DFT results

Task: estimate the HISS result for a gallium-on-zinc substitution in TaIrRhZn (No. 119) (20% Ga).
Answer: electronic density of states near the Fermi level (within about 0.4 eV) 0.221 states/eV per atom

Q: What does HSE06 hybrid DFT give for a (001) slab of MgV₅Ru₆ (No. 71) (12.6 Å film)?
A: The WF is 4.97 eV.